Task: estimate the HSE06 on r2SCAN geometries result for an In atom (neighbours O at 2.14, 2.18, 2.18, 2.20 and 2.20 Å; nearest metal In at 3.26 Å; 4.83 Å from the defect) at an O vacancy (charge +1; the missing O was bonded to 2 In, 1 Ga and 1 Zn; nearest metals Ga at 2.1 Å, In at 2.2 Å, In at 2.5 Å, Zn at 2.5 Å and In at 3.5 Å) in a-InGaZnO (In:Ga:Zn = 5:1:3) (remark: not checked against measurements; a learned potential made the glass; the structure isn't a minimum in HSE06; it may ionize in a larger cell; this method's Ga and In couplings were 30 to 70% too small in two measured radicals; the isotropic part lacks core polarization; this form is never the stable one in HSE06).
Answer: a_iso(¹¹⁵In) 129 MHz, ¹¹⁵In HFCC (smallest-magnitude principal component) 127 MHz, principal value of A(¹¹⁵In) with the second-largest magnitude 127 MHz and strongest principal hyperfine coupling to the indium-115 nucleus 133 MHz

Q: What does LAK on r2SCAN geometries give for an In atom (neighbours O at 2.05, 2.08, 2.14, 2.15 and 2.18 Å; nearest metal Zn at 3.03 Å; 5.15 Å from the defect) at an O vacancy holding one H (charge 0; as H on metal; the missing O was bonded to 1 Ga and 2 Zn; nearest metals Ga at 1.7 Å, Zn at 1.8 Å, Zn at 1.8 Å, In at 3.1 Å and Zn at 3.5 Å) in reduced-density amorphous InGaZnO4 (ρ = 5.24 g cm⁻³) (remark: not checked against measurements; a learned potential made the glass; it may ionize in a larger cell; the isotropic part lacks core polarization; this form is never the stable one in HSE06)?
A: The a_iso(¹¹⁵In) is 95.0 MHz, the ¹¹⁵In HFCC (smallest-magnitude principal component) is 91.0 MHz, the principal value of A(¹¹⁵In) with the second-largest magnitude is 92.0 MHz and the strongest principal hyperfine coupling to the indium-115 nucleus is 100 MHz.

Task: estimate the HSE06 on r2SCAN geometries result for an In atom (neighbours O at 2.09, 2.12, 2.16, 2.18, 2.19 and 2.21 Å; nearest metal Ga at 2.92 Å; 3.28 Å from the defect) at interstitial H (charge 0; as H on metal; nearest metals Zn at 1.8 Å, Ga at 2.2 Å, In at 3.2 Å, In at 3.3 Å and Ga at 3.3 Å) in a-InGaZnO (In:Ga:Zn = 1:2:1) (remark: a learned potential made the glass; the structure isn't a minimum in HSE06; this method's Ga and In couplings were 30 to 70% too small in two measured radicals; the isotropic part lacks core polarization; this form is never the stable one in HSE06).
Answer: a_iso(¹¹⁵In) -29.8 MHz, ¹¹⁵In HFCC (smallest-magnitude principal component) -28.8 MHz, principal value of A(¹¹⁵In) with the second-largest magnitude -29.8 MHz and strongest principal hyperfine coupling to the indium-115 nucleus -30.8 MHz

Q: What does HSE06 on r2SCAN geometries give for an In atom (neighbours O at 2.05, 2.06, 2.07 and 2.08 Å; nearest metal Zn at 3.11 Å; 4.8 Å from the defect) at an O vacancy (charge +1; the missing O was bonded to 1 In and 2 Ga; nearest metals Ga at 1.8 Å, Ga at 2.1 Å, In at 2.6 Å, Ga at 3.3 Å and Zn at 3.6 Å) in amorphous In-Ga-Zn oxide (In:Ga:Zn = 3:2:1) (remark: not checked against measurements; a learned potential made the glass; it may ionize in a larger cell; this method's Ga and In couplings were 30 to 70% too small in two measured radicals; the isotropic part lacks core polarization; this form is never the stable one in HSE06)?
A: The a_iso(¹¹⁵In) is 112 MHz, the ¹¹⁵In HFCC (smallest-magnitude principal component) is 111 MHz, the principal value of A(¹¹⁵In) with the second-largest magnitude is 111 MHz and the strongest principal hyperfine coupling to the indium-115 nucleus is 116 MHz.